Calculated properties

r2SCAN predicts that BaZn(CN₂)₂ (Pbca) has an effective hole mass along the crystallographic c axis of 3.8 m_0, an effective mass of holes in the a direction of 4.9 m_0 and a m_h* (∥ b) of 11 m_0. r²SCAN+rVV10 gives AgInTe2 (Pna21) an effective mass of holes in the a direction of 0.39 m_0, a m_h* (∥ b) of 0.89 m_0 and an effective hole mass along the crystallographic c axis of 1.1 m_0. r²SCAN+rVV10 predicts that Rb₂Ag₂SiS₄ (C2/c) has a hole eff. mass (12° from c) of 2.3 m_0, a m_h* (∥ b) of 5.3 m_0 and a hole mass 12° off the bc-plane normal of 8.0 m_0. r²SCAN+U predicts that CaMnO₂ (Pmmn) has an effective mass of holes in the a direction of 2.1 m_0 and an effective hole mass along the crystallographic c axis of 5.7 m_0.